Simulation summary

We ran DFT-HSE06 on the (110) surface of HC2N3 (space group Cmc21) (3.9 Å film) and found that its γ_surf is 0.34 J/m^2.

We ran HISS on a (1 1 0)-oriented surface of Sc4WRu5 (space group P4/mmm, no. 123) (8.9 Å thick) (remark: doubtful: it includes the strain energy of another functional's geometry) and found that its γ_surf is 2.36 J/m^2.

When a (1 0 0)-oriented surface of plutonium oxybromide (space group P4/nmm, no. 129) (8.1 Å thick) is calculated with HSEsol (remark: doubtful: it includes the strain energy of another functional's geometry), the γ_surf is 0.56 J/m^2.

We ran DFT (LDA) on a (1 1 0)-oriented surface of MgAuIn (space group F-43m, no. 216) (6.8 Å thick) (remark: doubtful: it includes the strain energy of another functional's geometry) and found that its γ_surf is 1.08 J/m^2.

We ran r²SCAN+rVV10 on a (1 0 0)-oriented surface of YCoGe2 (space group Cmcm, no. 63) (6.1 Å thick) and found that its γ_surf is 1.67 J/m^2.

When the (001) surface of ScCrO3 (space group Pnma) (10.0 Å film) is calculated with rigid-ion Morse (force field) (remark: not the ground state), the γ_surf is 2.46 J/m^2.

We ran vdW-DF2 on a (11-20)-oriented surface of InAl3P2Sb2 (space group R3m, no. 160) (4.2 Å thick) (remark: doubtful: it includes the strain energy of another functional's geometry) and found that its γ_surf is 0.43 J/m^2.

We ran DFT-HSE06 on a (11-20)-oriented surface of Ta3TiC2Sn2 (space group P3m1, no. 156) (6.4 Å thick) (remark: doubtful: it includes the strain energy of another functional's geometry) and found that its γ_surf is 2.16 J/m^2.